Computed values

formula & symmetry & functional & remark & electron effective mass [m₀] \\
\hline
Mg3Zn5S6Te2 & P3m1 & HSE06 & - & 0.23 \\
PbCd2ZnSe4 & P1 & LDA & doubtful & 0.24 \\